Calculated properties

Q: What does DFT (PBEsol) give for MnFeZn4 in #71?
A: The longitudinal speed of sound in a polycrystal is 5.197 km/s, the transverse speed of sound in a polycrystal is 2.918 km/s and the elastic Debye temperature is 412.0 K.

In the lab, ZrO2 (phase not stated) shows a static permittivity of 24 (approximate, gate dielectric).
Task: estimate the DFT (PBEsol) result for rutile-type ZrO2.
Answer: static dielectric constant 35.5

Q: What does DFT (PBEsol) give for Rh2Pt5 in #12?
A: The density of states within about 0.2 eV of the Fermi level is 1.810 states/eV per atom.

Task: estimate the PET-MAD-S 1.6 (machine-learned potential) result for CdSiBr6 in #148.
Answer: elastic constant C44 12.50 GPa, Poisson's ratio (Hill average) 0.292, longitudinal speed of sound in a polycrystal 3.137 km/s, transverse speed of sound in a polycrystal 1.701 km/s and elastic Debye temperature 188.2 K